formula & case & theory & remark & rigid-layer shear mode frequency [cm⁻¹] & rigid-layer LBM frequency [cm⁻¹] \\
\hline
bilayer of WSSe (S-W-Se from the bottom) on WSSe (Se-W-S from the bottom) in AbA BaB stacking & atomic planes listed from the bottom, A/B/C for anions and a/b/c for cations & optB86b-vdW & not checked against measurements & 15.5 & 28.5 \\
bilayer of α-In2Se3-type In2S3 (fourfold side down) on α-In2Se3-type In2S3 (fourfold side up) in AcBbA CbBaC stacking & atomic planes listed from the bottom, A/B/C for anions and a/b/c for cations & rev-vdW-DF2 & not checked against measurements; a layer's own planes slip at some shifts, so it may keep its form only by symmetry & 15.1 & 23.8 \\
a parallel bilayer of PtSe2 in AbC BcA stacking & sites lettered from the bottom, anions in capitals & rev-vdW-DF2 & not checked against measurements & 11.4 & 26.3 \\
antiparallel bilayer of MoS2 in AbA CbC stacking & atomic planes listed from the bottom, A/B/C for anions and a/b/c for cations & optB86b-vdW & not checked against measurements & 16.9 & 33.7 \\